First-principles data

MGGAC gives the (1 0 0) Hf$_{4}$Fe surface in I4/m, No. 87 (11.5 Å thick film) a density of states within about 0.2 eV of the Fermi level of 0.842 states/eV per atom, a spin polarisation near the Fermi level of -0.78 % and a largest spin moment on one atom of 1.328 μB.